Calculated properties

hydroxylated α-cristobalite SiO₂(101) (single silanols, 4.9 OH/nm²), reaction In-O-H* + SiH3(NiPr2) → In-O-SiH3* + HNiPr2 (next cycle's ligand exchange; following O-H* + InMe3 → O-InMe2* + CH4 and then O-InMe2* + H2O → O-InMe(OH)* + CH4 and then O-InMe(OH)* + H2O → O-In(OH)2* + CH4; the grafted In is bonded to one O and one OH of the surface), cell area 1.63 nm²; r²SCAN+rVV10 (remark: the starting surface has a lower form); H-N distance at the transition state (a bond that the reaction forms): 1.32 Å; Si-O distance at the transition state (a bond that the reaction forms): 2.77 Å; H-O distance at the transition state (a bond that the reaction forms): 1.81 Å; O-H distance at the transition state (a bond that the reaction breaks, shorter of two): 0.98 Å; O-H distance at the transition state (a bond that the reaction breaks, longer of two): 1.20 Å; Si-N distance at the transition state (a bond that the reaction breaks): 1.81 Å
β-Si₃N₄(0001) surface with 6.0 NH₂/nm² and 6.0 NH/nm², reaction N-H* + Ta(NtBu)(NMe2)3 → N-Ta(NtBu)(NMe2)2* + HNMe2 (first ligand exchange), cell area 1.50 nm²; r²SCAN+rVV10; H-N distance at the transition state (a bond that the reaction forms): 1.32 Å; Ta-N distance at the transition state (a bond that the reaction forms): 2.30 Å; N-H distance at the transition state (a bond that the reaction breaks): 1.30 Å; Ta-N distance at the transition state (a bond that the reaction breaks): 2.22 Å; lower bound on the transition state's imaginary frequency: 1213 cm-1